Simulation summary

Compound, Symmetry, System, Functional, Result
Fe3ScO6, R3, -, GGA-PBE, ρ_calc 4.84 g cm⁻³; E_hull (compound itself excluded from the hull) 52 meV per atom; atomization energy per atom 5.55 eV per atom
Pd5Cl14, "C2/m, #12", "gap: HSE06, wavelength: 589, thickness: 500", "r2SCAN+rVV10 with independent particles and HSE06's gap, at long wavelengths", static refractive index in the independent-particle approximation 3.33; independent-particle birefringence Δn in the long-wavelength limit 1.598